Computed values

With PBEsol, we obtain for cubic Y2O3 (temperature: 300) a phonon thermal conductivity κph in the best heat-conducting direction at 300 K (Boltzmann transport, PBEsol functional) of 12.58 W/m·K, a directionally averaged isotopically pure lattice thermal conductivity κ_lat at 300 K from the Boltzmann transport equation with the PBEsol functional of 12.67 W/m·K, a proportion of heat-carrying phonon scattering caused by 4-phonon interactions at 300 K (Peierls-Boltzmann equation, DFT-PBEsol) of 2 % and a PBEsol BTE phonon MFP at 50% thermal conductivity accumulation at 300 K of 122.5 nm.

Calculations on tetragonal CeY2O4Cl2 [I4/mmm] (temperature: 300) with PBEsol yield a phonon thermal conductivity κph in the best heat-conducting direction at 300 K (Boltzmann transport, PBEsol functional) of 7.33 W/m·K, a lowest directional lattice thermal conductivity at 300 K (PBEsol) of 1.45 W/m·K, a PBEsol ratio of κph along the most conductive direction to κph along the least conductive at 300 K of 5.0, a directionally averaged isotopically pure lattice thermal conductivity κ_lat at 300 K from the Boltzmann transport equation with the PBEsol functional of 5.40 W/m·K, a phonon ⟨Γ/ω⟩ at 300 K (PBEsol, BTE) of 2.2 % and a PBEsol BTE phonon MFP at 50% thermal conductivity accumulation at 300 K of 9.4 nm.

Calculations on rhombohedral NaIrS2 (sodium iridium sulfide) [R-3m] (temperature: 300) with PBEsol yield a phonon thermal conductivity κph in the best heat-conducting direction at 300 K (Boltzmann transport, PBEsol functional) of 14.80 W/m·K, a directionally averaged isotopically pure lattice thermal conductivity κ_lat at 300 K from the Boltzmann transport equation with the PBEsol functional of 10.51 W/m·K, a proportion of heat-carrying phonon scattering caused by 4-phonon interactions at 300 K (Peierls-Boltzmann equation, DFT-PBEsol) of 16 % and a PBEsol BTE phonon MFP at 50% thermal conductivity accumulation at 300 K of 57.4 nm.

With PBEsol, we obtain for NaCuO2 [Pnma] (temperature: 300) a phonon thermal conductivity κph in the best heat-conducting direction at 300 K (Boltzmann transport, PBEsol functional) of 25.35 W/m·K, a phonon thermal conductivity κph in the direction where it is lowest, from the Boltzmann equation with the PBEsol functional at 300 K of 2.81 W/m·K, a lattice thermal conductivity anisotropy κ_max/κ_min at 300 K (PBEsol, BTE) of 9.04, a directionally averaged isotopically pure lattice thermal conductivity κ_lat at 300 K from the Boltzmann transport equation with the PBEsol functional of 10.57 W/m·K, a phonon ⟨Γ/ω⟩ at 300 K (PBEsol, BTE) of 2.5 % and an interband tunnelling share of κ_lat at 300 K (Boltzmann equation, PBEsol functional) of 3 %.

Calculations on tetragonal Ba3WO3N2 [I4cm] (temperature: 300) with PBEsol yield a phonon thermal conductivity κph in the best heat-conducting direction at 300 K (Boltzmann transport, PBEsol functional) of 1.11 W/m·K, a phonon thermal conductivity κph in the direction where it is lowest, from the Boltzmann equation with the PBEsol functional at 300 K of 1.08 W/m·K, a lattice thermal conductivity anisotropy κ_max/κ_min at 300 K (PBEsol, BTE) of 1.02, a directionally averaged isotopically pure lattice thermal conductivity κ_lat at 300 K from the Boltzmann transport equation with the PBEsol functional of 1.09 W/m·K, a phonon ⟨Γ/ω⟩ at 300 K (PBEsol, BTE) of 6.9 % and an interband tunnelling share of κ_lat at 300 K (Boltzmann equation, PBEsol functional) of 38 %.

With PBEsol, we obtain for sulvanite Cu3NbTe4 [P-43m] (temperature: 300) a phonon thermal conductivity κph in the best heat-conducting direction at 300 K (Boltzmann transport, PBEsol functional) of 5.52 W/m·K, a phonon thermal conductivity κph in the direction where it is lowest, from the Boltzmann equation with the PBEsol functional at 300 K of 5.52 W/m·K, a lattice thermal conductivity anisotropy κ_max/κ_min at 300 K (PBEsol, BTE) of 1.00, a directionally averaged isotopically pure lattice thermal conductivity κ_lat at 300 K from the Boltzmann transport equation with the PBEsol functional of 5.62 W/m·K, a phonon ⟨Γ/ω⟩ at 300 K (PBEsol, BTE) of 0.9 % and a PBEsol BTE phonon MFP at 50% thermal conductivity accumulation at 300 K of 77.6 nm.

Calculations on NaRhO2 [P63mc] (temperature: 300) with PBEsol yield a phonon thermal conductivity κph in the best heat-conducting direction at 300 K (Boltzmann transport, PBEsol functional) of 36.29 W/m·K, a lowest directional lattice thermal conductivity at 300 K (PBEsol) of 5.90 W/m·K, a PBEsol ratio of κph along the most conductive direction to κph along the least conductive at 300 K of 6.2, a directionally averaged isotopically pure lattice thermal conductivity κ_lat at 300 K from the Boltzmann transport equation with the PBEsol functional of 26.19 W/m·K, a phonon ⟨Γ/ω⟩ at 300 K (PBEsol, BTE) of 0.9 % and a PBEsol BTE phonon MFP at 50% thermal conductivity accumulation at 300 K of 32.6 nm.

With PBEsol, we obtain for trigonal KRhSeS [P3m1] (temperature: 300) a phonon thermal conductivity κph in the best heat-conducting direction at 300 K (Boltzmann transport, PBEsol functional) of 11.49 W/m·K, a phonon thermal conductivity κph in the direction where it is lowest, from the Boltzmann equation with the PBEsol functional at 300 K of 2.49 W/m·K, a lattice thermal conductivity anisotropy κ_max/κ_min at 300 K (PBEsol, BTE) of 4.62, a directionally averaged isotopically pure lattice thermal conductivity κ_lat at 300 K from the Boltzmann transport equation with the PBEsol functional of 8.66 W/m·K, a phonon ⟨Γ/ω⟩ at 300 K (PBEsol, BTE) of 0.9 % and a PBEsol BTE phonon MFP at 50% thermal conductivity accumulation at 300 K of 33.6 nm.